[RPBE//rev-vdW-DF2] reaction Zr(cyclo[CCHCHCHCH])CpCl2* → ZrCpCl2* + cyclo[CCHCHCHCH]* on Si-terminated ZrSi2(021) (axes c < a < b) (remark: this method puts whole depositions too far uphill): ΔE_r (each adsorbed species calculated separately) = -0.38 eV